Simulation summary

KHS (P2_1/m)
functional: DFT (r2SCAN)
remark: without LO-TO splitting
maximum zone-center phonon frequency (no LO-TO splitting): 2652 1/cm

Ba2Ag (P-3m1)
functional: hybrid DFT (HSE06)
mean atomic volume: 54 Å³ per atom

Mo3S3Se2Te (Cm)
functional: HSE06+D3(BJ)
mean atomic volume: 18 Å³ per atom

SiC (P4_2/mnm)
functional: DFT (PBEsol)
calculated direct gap Eg,dir: 2.732 eV
expt.: SiC (3C, F-43m): smallest direct gap = 6.0 eV (298 K)

MgPo (F-43m)
functional: DFT (PBEsol)
remark: without LO-TO splitting
maximum zone-center phonon frequency (no LO-TO splitting): 217 1/cm

ordered AlP0.2As0.8 (R3m), using the Ga5PAs4 cell parameters
functional: hybrid DFT (HSE06)
calculated energy band gap: 2.1 eV

LaLuCu2O2Se2 (P4mm)
functional: DFT (PBEsol)
remark: doubtful
average ε∞: 8.598
long-wavelength index of refraction (isotropic average): 2.932

ordered MgS0.5Te0.5 (R3m), +3% [1-100]/[0001] shear strain
functional: DFT (r2SCAN)
total (electronic + ionic) dielectric constant: 7